DFT results

formula, space group, method, result
Nb3Mo2Ru, P-3m1, DFT-r2SCAN, spectral width of the hyperbolic region 0.00 eV; chroma in the L*a*b* color space 4; CIELAB lightness 83.8; a* 0.00; b* component in CIE L*a*b* color space 4; smallest principal value of ħω_p 5.95 eV
BaInSb, Pnma, r²SCAN+rVV10, shear modulus μ 18 GPa; elastic modulus (E) 46 GPa